Calculations on the (100) surface of Y5Bi4Se in I4/m (14.5 Å film) with DFT (r2SCAN) yield a work function of 3.55 eV.

With DFT (LDA), we obtain for a (001) film of MoSi2 (thickness: approx. 8 Å) a work function of 4.62 eV.